Computed values

r2SCAN+rVV10 predicts that a silicon adatom on tantalum (100) has an adatom–Ta bond length (shortest) at the most stable site of 2.60 Å, a height h at the preferred adsorption site, above the top atom of the clean surface of 1.27 Å, a net atomic charge from Bader analysis at the most stable site of -1.16 e and an abs(ms) of the adatom from Hirshfeld partitioning, lowest-energy adsorption site of 0.00 μB.